We ran r²SCAN on a Zn atom (neighbours O at 1.93, 1.93, 1.95 and 2.17 Å; nearest metal Ga at 2.85 Å; 2.53 Å from the defect) at interstitial H (charge +1; as a hydroxyl; nearest metals Ga at 2.5 Å, Zn at 2.5 Å, Zn at 2.9 Å, In at 3.1 Å and In at 3.4 Å) in amorphous InGaZnO4 of low density (5.24 g/cm³) (remark: such values missed their lab check; a learned potential made the glass) and found that its quadrupole coupling C_Q of ⁶⁷Zn is 26.1 MHz and its field-gradient asymmetry η is 0.16.